PBEsol+D3 gives SrCaO2 in P-4m2 a ΔH_mix relative to CaO (F-43m) and SrO (F-43m) of 10.89 meV atom⁻¹.